Calculated properties

Cd4Hg4TeS3Se4 [R3m]
functional: PBEsol
E_mix (ref. CdHgSSe and CdHgTeSe, both R3m): 7.109 meV per atom

Cd2Hg2TeSSe2 [Pm]
functional: PBE
E_mix (ref. CdHgSSe and CdHgTeSe, both R3m): 9.473 meV per atom